tetragonal (P42/nmc) ZrO$_2$ doped with 12.5 at.% Ge (cation basis), stress-free, one quasi-random Zr28Ge4O64 cell / DFT (PBEsol) (remark: the same calculation in r2SCAN+rVV10 missed its lab check; the monoclinic phase is strongly distorted; the tetragonal cell is distorted, and is tetragonal only on average) / E − E$_{mono}$: 0.0 meV per formula unit
dimer-reconstructed Si(100)-(2×1) surface with each dimer atom capped by one H, etch step H2O2(g) → H2O (near the surface, with no covalent bond to it) + O (on its neighbour Si and a further Si), with the surface's Si-Si parted (the first reaction of H2O2 near the Ge-Si back bond of (*Si)2(*SiH)GeH; Ge in place of the reacting Si atom), 1.18 nm² cell / r²SCAN+rVV10 / O–O distance at the saddle point, bond broken by the reaction: 1.75 Å / minimum possible magnitude of the TS imaginary frequency: 380 cm^-1
Hf$_{0.5}$Zr$_{0.5}$O$_2$:(La,Nb) in the polar Pca2₁ phase, on 12.5% and 12.5% of cation sites respectively, stress-free, one quasi-random Hf12Zr12La4Nb4O64 cell, uniform polarization reversal with the polar and spacer layers swapping roles / DFT (PBEsol) (remark: not checked against measurements) / transition-state energy for polarization switching, relative to the initial polar state: 15.1 meV per formula unit / relative energy of the reversed state (initial state = 0, dopants not redistributed): -14.2 meV per formula unit / ½ΔP on switching, c-axis component: 48.7 μC/cm2
monoclinic HfO2 [P21/c], Ir on Hf's site, net spin 1 μB at charge -4 and 0 μB at charge -5, in a metastable form at charge -5 / HISS (remark: one charge is never the lowest (negative U); an unsure charge correction; the host also self-traps holes; such values missed their lab check) / full width at half maximum of the emission band at 0 K for hole capture at charge -5: 0.51 eV
boron-doped wurtzite Al$_{0.67}$Sc$_{0.33}$N (2.08% of cation sites), stress-free, one quasi-random Al31Sc16BN48 cell, uniform polarization reversal through the layered hexagonal structure / r²SCAN+rVV10 (remark: this method missed its lab check; real films switch at far lower fields) / forward-switching intrinsic E$_c$, from the steepest gradient of the energy–polarization path: 15.4 MV/cm / backward-switching intrinsic E$_c$, from the steepest gradient of the energy–polarization path: 13.9 MV/cm
SiBr$_2$Cl(a) → SiBrCl(a) + Br(a) on the Si-terminated (10$\bar{1}$2) face of NbSi$_2$ / RPBE//rev-vdW-DF2 (remark: not checked against measurements) / energy of reaction with all species adsorbed separately: -0.34 eV
amorphous SiO2 with 4.1 OH per nm², band of the bend of OH bonded to Si (mixed with the Si-O stretch of OH bonded to Si; motion of the slab's own bonds; the 4th highest in wavenumber of 4 such; one mode per cell) at the reacting site before the step O-H* + Hf(NEtMe)4 → O-Hf(NEtMe)3* + HNEtMe, 1.5 nm² cell / DFT (PBEsol) (remark: not checked against measurements; one small patch, and a learned potential made the glass; less sure, as it couples to atoms that were held) / absolute IR intensity A per cell (E-field perpendicular to the surface): 14 km/mol
substitutional fluorine impurity (F_O) in amorphous InGaZnO$_4$ prepared by melt quenching at 3 K/ps, at an O site originally bonded to Zn at 1.99 Å, In at 2.03 Å, In at 2.05 Å / HSE06 hybrid DFT (remark: a learned potential made the glass; not checked against measurements; one site in one model; the ion has left its site, so it's more like an interstitial near a neutral vacancy) / (1-/1+) defect level below the bottom of the conduction band: -0.62 eV
the gas-phase reaction Al(C2H5)Br2 → Al(CH2)Br2 + CH3 / a collision-limit estimate on ωB97M-V//PBE0-D3(BJ) with Lindemann falloff (remark: not checked against measurements) / decadic logarithm of the maximum rate coefficient in s⁻¹ at 300 °C in 100 Pa of N$_2$: -13.3
zinc-blende SiGe, Vac$_{\mathrm{Ge}}$, an ordered alloy, net spin 2 μB at charge -2 and 1 μB at charge -3 / r2SCAN meta-GGA (remark: the same atoms are lower as another defect; the spin is unsure; it has rearranged away from the named sites; this method missed its lab check) / (3-/2-) defect level above the top of the valence band: 0.25 eV / (3-/2-) defect level below the bottom of the conduction band: 0.53 eV
rutile SnO2 [P42/mnm], Ti on Sn's site next to a vacancy of Sn, in the lowest form on its migration path / DFT (PBEsol) (remark: not checked against measurements) / minimum principal component of the elastic dipole tensor, charge state -4, Fermi level at the valence band maximum (positive for expansion): 5.1 eV / intermediate principal value of the force dipole tensor (elastic dipole, positive for dilation of the crystal) in the -4 charge state, E$_F$ at the valence band top: 7.3 eV / maximum eigenvalue of the elastic dipole tensor P$_{ij}$ for q = -4 and E$_F$ = E$_{VBM}$ (positive = expansive): 8.9 eV
surface reaction CH$_3$C(CH$_2$)CH$_3$_ads → CH$_3$C(CH$_2$)CH$_2$_ads + H_ads on single-crystal Cu(111) / optB88-vdW//rev-vdW-DF2 (remark: not checked against measurements) / energy of reaction with all species adsorbed separately: 0.54 eV